formula  system  method  remark  result
clean monoclinic HfO2(-111)  ordered monolayer of the phosphonic acid C2H7O3P (R-PO(OH)2 → RPO3H* + H*, R = ethyl, H* on a surface anion)  BEEF-vdW on rev-vdW-DF2 geometries  this kind of calculation missed its lab check; at one density or more, a proton has passed between the heads, so the equation gives their average form; at one density or more, protons moved, so the layer isn't quite the equation's product  surface coverage giving the lowest energy per molecule, out of 2.29 and 4.58 2.29 molecules/nm²
clean TiO2 anatase (101)  ordered monolayer of the carboxylic acid C13H10O2 (R-COOH → RCOO* + H*, R = biphenyl-4-yl, H* on a surface anion)  optB88-vdW on rev-vdW-DF2 geometries  this kind of calculation missed its lab check; at one density or more, protons moved, so the layer isn't quite the equation's product  grafting density σ with minimum energy per molecule (σ = 2.58, 3.45 or 5.17) 3.45 molecules/nm²
bare Mo(110)  ordered monolayer of the thiol C12H10S (R-SH → RS* + ½ H2, R = biphenyl-4-yl)  BEEF-vdW on rev-vdW-DF2 geometries  this kind of calculation missed its lab check  grafting density σ with minimum energy per molecule (σ = 3.58, 4.09 or 4.77) 4.09 molecules/nm²
clean Ag(111)  ordered monolayer of the thiol C10H5F17S (R-SH → RS* + ½ H2, R = 1H,1H,2H,2H-perfluorodecyl)  r2SCAN+rVV10 on rev-vdW-DF2 geometries  this kind of calculation missed its lab check; without the metal adatoms that real thiolates bind  grafting density σ with minimum energy per molecule (σ = 2.32, 2.78 or 3.47) 2.78 molecules/nm²
clean TiN(100) surface  ordered monolayer of the carboxylic acid C13H26O2 (R-COOH → RCOO* + ½ H2, R = dodecyl)  rev-vdW-DF2  this kind of calculation missed its lab check  grafting density σ with minimum energy per molecule (σ = 3.2, 3.74 or 4.48) 4.48 molecules/nm²
pristine α-Al2O3(0001)  ordered monolayer of the phosphonic acid C11H25O4P (R-PO(OH)2 → RPO3H* + H*, R = 11-hydroxyundecyl, H* on a surface anion)  optB88-vdW on rev-vdW-DF2 geometries  this kind of calculation missed its lab check; at one density or more, protons moved, so the layer isn't quite the equation's product; at one density or more, includes a rearrangement of the surface  grafting density σ with minimum energy per molecule (σ = 2.56, 3.41 or 5.11) 2.56 molecules/nm²
clean Cu(111)  ordered monolayer of the carboxylic acid C3H6O2 (R-COOH → RCOO* + ½ H2, R = ethyl)  optB88-vdW on rev-vdW-DF2 geometries  this kind of calculation missed its lab check  grafting density σ with minimum energy per molecule (σ = 3.64, 4.55 or 5.21) 4.55 molecules/nm²
clean Ru(0001)  ordered monolayer of the phosphonic acid C8H19O3P (R-PO(OH)2 → RPO3* + H2, R = octyl)  r2SCAN+rVV10 on rev-vdW-DF2 geometries  this kind of calculation missed its lab check  grafting density σ with minimum energy per molecule (σ = 3.17, 3.97 or 4.54) 3.97 molecules/nm²
bare Co(0001)  ordered monolayer of the amine C12H27N (R-NH2 → RNH2*, R = dodecyl)  rev-vdW-DF2  this kind of calculation missed its lab check  grafting density σ with minimum energy per molecule (σ = 3.81, 4.76 or 5.44) 3.81 molecules/nm²
clean W(110)  ordered monolayer of the thiol C8H18S (R-SH → RS* + ½ H2, R = octyl)  rev-vdW-DF2  this kind of calculation missed its lab check  grafting density σ with minimum energy per molecule (σ = 3.54, 4.04 or 4.72) 4.04 molecules/nm²
bare monoclinic WO3(001)  ordered monolayer of the thiol C12H23F3S (R-SH → RS* + H*, R = 12,12,12-trifluorododecyl, H* on a surface anion)  r2SCAN+rVV10 on rev-vdW-DF2 geometries  this kind of calculation missed its lab check; at one density or more, protons moved, so the layer isn't quite the equation's product  surface coverage giving the lowest energy per molecule, out of 1.84 and 3.69 1.84 molecules/nm²
(111) face of Si with one Si–H bond per top-layer atom  ordered monolayer of the alkyne C12H5F17 (Si-H* + R-C≡CH → Si-CH=CHR*, R = 1H,1H,2H,2H-perfluorodecyl)  rev-vdW-DF2  this kind of calculation missed its lab check  grafting density σ with minimum energy per molecule (σ = 2.23, 2.61 or 3.13) 3.13 molecules/nm²